Simulation summary

crystal	symmetry	theory	result
BaZn2V2O8 (barium zinc vanadium oxide)	P-3	HSE06 hybrid DFT	calculated band-gap energy 5.32 eV
MoSe2Cl12	Fdd2	r2SCAN+U+rVV10	electron effective mass for density of states calculations 7.3 m₀; electron effective density of states (Nc) at 300 K 5e+20 per cm³; energy distance to the next-lowest conduction band with the same spin orientation 0.00 eV; spin splitting between the conduction band edges 1.07 eV; hole effective mass 8.6 m₀; hole density-of-states effective mass 6.0 m₀
Sr2LaAl2O7 (strontium lanthanum aluminum oxide)	I4/mmm	HSE06 hybrid DFT	calculated band gap in one spin channel 5.82 eV
La2YZrP4 (lanthanum yttrium zirconium phosphide)	P2/m	r2SCAN meta-GGA	reflectance (λ = 450 nm) 37 %; reflectance (λ = 550 nm) 38 %; reflectance (λ = 633 nm) 36 %; reflectance (λ = 650 nm) 36 %
Mg2CuSi	Amm2	r2SCAN meta-GGA	ε″ (interband, 0.5 eV) 31; ε″ (interband, 0.75 eV) 24; ε″ (interband, 1 eV) 14; ε″ (interband, 1.25 eV) 12; ε″ (interband, 1.5 eV) 15; ε″ (interband, 2 eV) 17
Yb3Os2O10 (ytterbium osmium oxide)	C2/m	r2SCAN meta-GGA	volume 11.6 Å³ per atom
C10H4Cl5NO2S	P-1	r2SCAN+rVV10	modulus of the sulfur nuclear quadrupole coupling e²Qq/h 33.0 MHz; highest pure quadrupole resonance frequency of sulfur 18.7 MHz
MgCoCr4O8 (magnesium cobalt chromium oxide)	I-4m2	r2SCAN+U	conduction-band effective mass parallel to the ab plane 2.9 m₀; c-axis electron effective mass 2.3 m₀
Ca2MgZn9 intermetallic	R-3m	r2SCAN meta-GGA	reflectance (λ = 450 nm) 70 %; reflectance (λ = 550 nm) 74 %; reflectance (λ = 633 nm) 72 %; reflectance (λ = 650 nm) 72 %
C6H4N3Cl	P-1	r2SCAN+rVV10	C44 10.1 GPa; C55 10.1 GPa; C66 6.3 GPa; C14 -0.4 GPa; C15 -0.9 GPa; C16 -3.3 GPa
CrRh4 intermetallic	I4/m	r2SCAN meta-GGA	net magnetization 0.35 μB/atom
Zr2Co5ZnB2 (zirconium cobalt zinc boride)	P4/mbm	r2SCAN meta-GGA	maximum local spin magnetic moment μ_spin within a sphere 0.71 μB; average spin splitting in the highest 1 eV of occupied states 0.043 eV; mean spin splitting ⟨ΔE_s⟩ of the empty bands (lowest 1 eV) 0.038 eV; maximum current spin polarization 18 %; E(best non-AM order) − E(best AM order) 0.5 meV per magnetic atom